Calculated properties

When BeGa2Te2 (Pnna) is calculated with r2SCAN+rVV10, the mean atomic volume is 25.9 A^3/atom.
We ran r²SCAN on TaLaSr2O6 (P1) and found that its mean atomic volume is 15.0 A^3/atom.
We ran r²SCAN on Sn3Ta2Hf (Fmmm) and found that its energy relative to the most stable decomposition products is -15 meV per atom and its total DOS at the Fermi energy is 0.20 per eV per atom.
We ran r2SCAN+rVV10 on Ga2Mg2PN5 (Pna21) and found that its ρ_calc is 4.36 g/cm³, its energy relative to the most stable decomposition products is 5 meV per atom and its atomisation energy per atom is 4.71 eV/atom.